DFT results

## Mn impurity in a Σ3 [1$\bar{1}$0](112) symmetric tilt boundary of FCC Rh, solute in place of Rh, solute density per area 2.83 nm⁻²
PBEsol + Landauer transport results
remark: the same calculation in r2SCAN missed its lab check on pure metals' clean boundaries; the solute hardly binds there; the solute's site lies off the boundary plane; what a magnetic solute adds depends strongly on the functional; may not be converged
spin-up areal resistance: 0.836 fΩ m²
AR_↓: 1.02 fΩ m²